Simulation summary

third transition state in the aqueous cleavage of the Zr-N bond of ZrF3-NH2 (a cluster model of the oxidised surface of a nitride of Zr) by H2O2 (keeping its O-O bond), 3 further explicit waters, etchant at 1 mol/L, a path on which the metal first binds the new group; at this point: Zr-N breaks; B3LYP-D4/C-PCM; Zr-N distance (bond to the leaving group) 3.007 Å; magnitude of the imaginary frequency 152 cm-1